Calculated properties

* tetragonal Sn₃Ge₂C (I4̄m2), -2% uniaxial strain along [001]: DFT-PBEsol (remark: without LO-TO splitting) maximum zone-center phonon frequency (no LO-TO splitting) 431 cm-1